DFT results

Al4AsP3 (Pmn21) / DFT-r2SCAN / mass density: 2.71 g/cm³ / ΔE vs. competing phases: 8 meV atom⁻¹ / cohesive energy (E_coh): 4.13 eV atom⁻¹
(011̄) KNaAg₂Zn₂Si₂O₈ surface (P1) / DFT-r2SCAN / surface energy per unit area: 0.66 J/m^2